Relaxed structures from a DFT study of Si on Ga's site next to interstitial O in Ga2O3 (C2/m); at a 4-fold site of Ga and a 3-fold site of O

They can include metastable forms, forms that only their symmetry keeps from distorting, and reference structures, such as a clean host or a free molecule. Many lattices were held, and may come from another functional. Learned potentials proposed many of the starting structures, and made any amorphous part.

A supercell with the defect (31 Ga, 49 O and 1 Si atoms, charge +1), relaxed in r2SCAN:
81
Lattice="-7.5171 -1.5199 5.6388 -6.1283 7.5996 -0.0022 -4.7395 -7.5996 -5.6432" pbc="T T T"
O -8.857 -3.009 -5.306
Ga -6.933 -3.035 -4.625
Ga -6.957 -6.059 -4.536
O -5.036 -6.07 -4.251
O -11.168 -1.511 -4.251
Ga -4.032 -4.55 -3.969
Ga -10.169 -3.032 -3.971
Ga -10.161 0.008 -3.951
O -7.321 -1.521 -3.483
O -7.32 -7.592 -3.397
O -7.342 -4.537 -3.441
O -9.76 -6.127 -2.191
O -9.715 -3.075 -2.197
O -3.678 -1.526 -2.154
O -9.682 0.001 -2.191
O -9.666 3.056 -2.205
Ga -6.812 -4.574 -1.688
Ga -6.808 -1.527 -1.734
Ga -6.814 1.571 -1.703
Ga -12.937 -3.075 -1.649
Ga -12.933 -0.021 -1.639
O -11.988 -4.63 -1.376
O -5.839 -3.054 -1.391
O -11.946 -1.548 -1.375
O -5.883 0.021 -1.391
O -11.946 1.512 -1.385
O -5.878 3.121 -1.37
Ga -10.087 -4.593 -1.052
Ga -10.048 1.531 -1.064
Ga -10.037 -7.628 -1.029
Ga -3.943 -3.043 -1.017
Ga -10.04 -1.537 -1.049
Ga -4.012 0.01 -1.022
O -8.142 -1.544 -0.453
O -8.168 -4.621 -0.401
O -14.288 -3.038 -0.367
O -14.284 -0.021 -0.355
O -8.151 1.559 -0.394
O -1.94 0.012 -0.253
O -8.173 4.601 -0.336
O -10.233 -6.11 0.34
O -16.366 -1.52 0.343
O -10.196 3.027 0.349
O -10.194 -3.047 0.369
O -4.081 -1.483 0.38
O -10.182 -0.028 0.37
O -4.073 1.516 0.367
Ga -8.252 -3.134 0.878
Ga -8.254 0.078 0.881
Ga -14.436 -1.521 1.034
Ga -14.45 1.499 1.038
Ga -8.317 3.05 1.044
Ga -8.358 6.065 1.126
O -6.364 -3.08 1.297
O -6.376 0.03 1.303
O -12.546 -4.556 1.365
O -12.531 -1.525 1.369
O -12.537 1.503 1.356
O -6.417 3.045 1.376
Ga -11.536 -3.045 1.68
Ga -5.458 -1.522 1.658
Ga -11.529 -0.008 1.674
Ga -5.411 1.533 1.666
Ga -11.527 3.012 1.656
O -8.243 -1.528 1.96
O -8.673 -4.537 2.165
O -14.836 0 2.181
O -8.678 1.488 2.172
O -8.71 4.534 2.23
O -9.26 -1.51 2.968
O -11.137 3.071 3.447
O -11.119 6.076 3.432
O -11.212 0.034 3.483
Ga -8.272 1.467 3.95
Ga -14.414 3.102 3.948
Si -8.257 -1.515 4.276
O -7.345 -0.162 4.283
O -13.478 4.729 4.276
Ga -11.485 1.551 4.614
Ga -11.427 4.581 4.603
O -9.57 1.516 5.283

A supercell with the defect (31 Ga, 49 O and 1 Si atoms, charge +1), relaxed in HSE06:
81
Lattice="-7.5171 -1.5199 5.6388 -6.1283 7.5996 -0.0022 -4.7395 -7.5996 -5.6432" pbc="T T T"
O -8.853 -3.01 -5.299
Ga -6.927 -3.036 -4.622
Ga -6.955 -6.061 -4.53
O -5.029 -6.072 -4.256
O -11.161 -1.513 -4.257
Ga -4.035 -4.553 -3.974
Ga -10.175 -3.035 -3.977
Ga -10.165 0.005 -3.956
O -7.291 -1.522 -3.481
O -7.295 -7.594 -3.393
O -7.314 -4.539 -3.439
O -9.782 -6.13 -2.194
O -9.739 -3.077 -2.203
O -3.695 -1.524 -2.157
O -9.706 0.001 -2.196
O -9.691 3.054 -2.208
Ga -6.807 -4.571 -1.684
Ga -6.806 -1.526 -1.728
Ga -6.811 1.57 -1.697
Ga -12.929 -3.075 -1.647
Ga -12.925 -0.02 -1.636
O -11.994 -4.631 -1.372
O -5.845 -3.052 -1.384
O -11.95 -1.548 -1.371
O -5.889 0.021 -1.383
O -11.953 1.514 -1.381
O -5.883 3.119 -1.367
Ga -10.091 -4.595 -1.056
Ga -10.043 -1.538 -1.053
Ga -10.054 1.532 -1.067
Ga -10.028 -7.629 -1.029
Ga -3.944 -3.042 -1.022
Ga -4.018 0.01 -1.026
O -8.149 -1.545 -0.463
O -8.169 -4.617 -0.408
O -14.285 -3.039 -0.375
O -14.281 -0.022 -0.361
O -8.156 1.556 -0.4
O -1.94 0.013 -0.253
O -8.176 4.6 -0.348
O -10.227 -6.112 0.348
O -10.197 -3.053 0.372
O -16.36 -1.52 0.351
O -4.079 -1.48 0.389
O -10.186 -0.022 0.374
O -4.073 1.512 0.378
O -10.196 3.031 0.358
Ga -8.256 -3.136 0.878
Ga -8.259 0.083 0.882
Ga -14.428 -1.521 1.04
Ga -14.445 1.499 1.042
Ga -8.318 3.052 1.047
Ga -8.355 6.066 1.128
O -6.367 -3.075 1.3
O -6.381 0.026 1.307
O -12.538 -4.558 1.363
O -12.522 -1.523 1.368
O -12.53 1.506 1.353
O -6.413 3.042 1.369
Ga -11.54 -3.045 1.678
Ga -5.464 -1.52 1.656
Ga -11.533 -0.005 1.674
Ga -5.42 1.528 1.663
Ga -11.537 3.018 1.653
O -8.28 -1.527 1.947
O -8.651 -4.54 2.169
O -14.808 0 2.184
O -8.659 1.492 2.175
O -8.683 4.537 2.232
O -9.239 -1.512 2.97
O -11.16 3.074 3.444
O -11.138 6.077 3.431
O -11.226 0.033 3.483
Ga -8.269 1.467 3.952
Ga -14.408 3.101 3.951
Si -8.253 -1.515 4.287
O -7.349 -0.161 4.287
O -13.481 4.728 4.28
Ga -11.486 1.552 4.611
Ga -11.419 4.582 4.603
O -9.572 1.517 5.274

A supercell with the defect (31 Ga, 49 O and 1 Si atoms, charge +1), relaxed in PBEsol:
81
Lattice="-7.5171 -1.5199 5.6388 -6.1283 7.5996 -0.0022 -4.7395 -7.5996 -5.6432" pbc="T T T"
O -8.856 -3.01 -5.306
Ga -6.931 -3.035 -4.622
Ga -6.957 -6.059 -4.53
O -5.034 -6.07 -4.253
O -11.166 -1.511 -4.255
Ga -4.031 -4.551 -3.969
Ga -10.17 -3.032 -3.971
Ga -10.162 0.007 -3.952
O -7.326 -1.522 -3.483
O -7.327 -7.593 -3.396
O -7.348 -4.537 -3.441
O -9.751 -6.125 -2.191
O -9.71 -3.074 -2.198
O -3.675 -1.527 -2.153
O -9.678 0.001 -2.193
O -9.66 3.056 -2.205
Ga -6.813 -4.573 -1.689
Ga -12.937 -3.075 -1.651
Ga -6.808 -1.526 -1.735
Ga -6.813 1.571 -1.704
Ga -12.933 -0.02 -1.64
O -11.991 -4.63 -1.377
O -5.842 -3.054 -1.392
O -11.949 -1.548 -1.378
O -5.886 0.021 -1.391
O -11.95 1.513 -1.387
O -5.88 3.121 -1.372
Ga -10.089 -4.592 -1.055
Ga -10.043 -1.536 -1.051
Ga -10.051 1.531 -1.068
Ga -10.033 -7.627 -1.031
Ga -3.945 -3.044 -1.019
Ga -4.015 0.009 -1.023
O -8.143 -1.542 -0.453
O -8.167 -4.62 -0.401
O -14.286 -3.038 -0.366
O -14.282 -0.02 -0.352
O -8.152 1.56 -0.394
O -8.174 4.6 -0.336
O -1.947 0.011 -0.247
O -10.232 -6.109 0.34
O -16.365 -1.52 0.343
O -10.197 3.026 0.348
O -10.196 -3.047 0.368
O -4.082 -1.484 0.38
O -10.184 -0.028 0.368
O -4.075 1.516 0.368
Ga -8.251 -3.133 0.879
Ga -8.253 0.079 0.88
Ga -14.433 -1.522 1.038
Ga -14.448 1.499 1.042
Ga -8.317 3.05 1.048
Ga -8.358 6.066 1.13
O -6.362 -3.078 1.299
O -6.375 0.03 1.305
O -12.543 -4.557 1.365
O -12.527 -1.524 1.369
O -12.534 1.504 1.356
O -6.416 3.044 1.376
Ga -11.537 -3.045 1.681
Ga -5.458 -1.521 1.661
Ga -11.53 -0.007 1.676
Ga -5.412 1.532 1.668
Ga -11.529 3.013 1.658
O -8.242 -1.527 1.964
O -8.68 -4.537 2.165
O -14.842 -0.001 2.182
O -8.686 1.488 2.171
O -8.717 4.535 2.23
O -9.268 -1.51 2.962
O -11.128 3.069 3.447
O -11.111 6.077 3.433
O -11.209 0.033 3.485
Ga -8.275 1.468 3.948
Ga -14.417 3.099 3.947
Si -8.254 -1.515 4.276
O -7.338 -0.154 4.28
O -13.471 4.719 4.272
Ga -11.486 1.551 4.612
Ga -11.424 4.58 4.6
O -9.569 1.514 5.284

A supercell with the defect (31 Ga, 49 O and 1 Si atoms, charge +1), relaxed in RPBE:
81
Lattice="-7.5171 -1.5199 5.6388 -6.1283 7.5996 -0.0022 -4.7395 -7.5996 -5.6432" pbc="T T T"
O -8.872 -3.007 -5.319
Ga -6.945 -3.035 -4.615
Ga -6.963 -6.057 -4.527
O -5.043 -6.067 -4.234
O -11.176 -1.509 -4.235
Ga -4.027 -4.548 -3.963
Ga -10.165 -3.028 -3.965
Ga -10.158 0.009 -3.948
O -7.383 -1.522 -3.476
O -7.376 -7.591 -3.393
O -7.403 -4.537 -3.435
O -9.703 -6.123 -2.195
O -9.661 -3.073 -2.201
O -3.639 -1.534 -2.158
O -9.627 0 -2.198
O -9.609 3.059 -2.211
Ga -6.819 -4.578 -1.695
Ga -12.945 -3.077 -1.652
Ga -6.813 -1.527 -1.741
Ga -6.814 1.573 -1.71
Ga -12.942 -0.022 -1.644
O -11.983 -4.631 -1.39
O -5.836 -3.057 -1.409
O -11.943 -1.549 -1.391
O -5.878 0.02 -1.407
O -11.94 1.508 -1.4
O -5.876 3.128 -1.385
Ga -10.08 -4.589 -1.06
Ga -10.034 -1.535 -1.057
Ga -10.037 1.53 -1.076
Ga -10.033 -7.626 -1.039
Ga -3.94 -3.047 -1.02
Ga -4.003 0.008 -1.029
O -8.158 -4.626 -0.391
O -14.282 -3.037 -0.355
O -8.13 -1.542 -0.438
O -8.138 1.565 -0.384
O -14.277 -0.02 -0.343
O -8.165 4.601 -0.319
O -1.934 0.012 -0.248
O -10.247 -6.108 0.328
O -16.379 -1.52 0.332
O -10.205 3.019 0.336
O -10.198 -3.041 0.362
O -4.089 -1.485 0.369
O -10.186 -0.034 0.362
O -4.081 1.519 0.353
Ga -8.249 -3.132 0.885
Ga -8.25 0.077 0.886
Ga -14.447 -1.523 1.044
Ga -14.461 1.499 1.049
Ga -8.325 3.049 1.057
Ga -8.367 6.065 1.138
O -6.357 -3.086 1.301
O -6.369 0.037 1.308
O -12.555 -4.557 1.373
O -12.537 -1.527 1.376
O -12.545 1.502 1.364
O -6.422 3.047 1.391
Ga -11.533 -3.048 1.681
Ga -5.452 -1.521 1.663
Ga -11.527 -0.01 1.672
Ga -5.398 1.54 1.672
Ga -11.518 3.004 1.663
O -8.204 -1.527 1.995
O -8.728 -4.531 2.168
O -14.893 -0.001 2.188
O -8.734 1.483 2.176
O -8.769 4.533 2.238
O -9.282 -1.505 2.956
O -11.076 3.066 3.443
O -11.069 6.077 3.426
O -11.179 0.037 3.478
Ga -8.283 1.468 3.946
Ga -14.431 3.102 3.945
Si -8.257 -1.514 4.262
O -7.336 -0.158 4.274
O -13.471 4.724 4.265
Ga -11.481 1.552 4.607
Ga -11.425 4.58 4.591
O -9.561 1.514 5.297
